{"compound": "TiSe5", "space_group": "Cmcm", "method": "optB88-vdW", "remark": "doubtful: the k-points may have missed a band edge, or a crossing of bands", "calculated E_gap (HOMO-LUMO) [eV]": 0.097}
{"compound": "Ti-Nb compound Ti2Nb", "space_group": "I4/mmm, tetragonal", "system": "(0 0 1) facet, film thickness 4.4 Å", "method": "LDA", "density of states within about 0.2 eV of the Fermi energy [states/eV per atom]": 2.024}
{"compound": "SrAg2Te2", "space_group": "I4/mmm", "system": "neutral Te vacancy, 25-atom cell", "method": "HSE06", "calculated maximum gap around the Fermi energy [eV]": 1.516, "calculated E_gap (HOMO-LUMO) [eV]": 1.516}
{"compound": "cobalt(II) selenide", "space_group": "P-3m1, trigonal", "system": "neutral V_Se defect, 36-atom supercell", "method": "r2SCAN", "remark": "doubtful", "near-E_F spin polarization [%]": -22.73, "largest local magnetic moment (spin contribution) [μB]": 2.135}
{"compound": "K2AgVS4 (potassium silver vanadium sulfide)", "space_group": "Fddd, orthorhombic", "system": "(0 1 0) facet, film thickness 9.6 Å", "method": "r2SCAN", "electron affinity (EA) [eV]": 4.32}
{"compound": "Mg-Cu-In compound MgCu2In", "space_group": "Fm-3m, cubic", "system": "(1 1 0) facet, film thickness 6.6 Å", "method": "r²SCAN+SOC", "remark": "doubtful: it includes the strain energy of another functional's geometry", "surface energy [J/m^2]": 0.99}
{"compound": "Sc2RhGeSi", "space_group": "C2/m", "system": "(001) surface, 8.4 Å film", "method": "PBEsol", "density of states within about 0.2 eV of the Fermi energy [states/eV per atom]": 0.550}
{"compound": "Sr2IrIn2", "space_group": "C2/m", "method": "HSE06", "calculated electronic band gap [eV]": 0.00}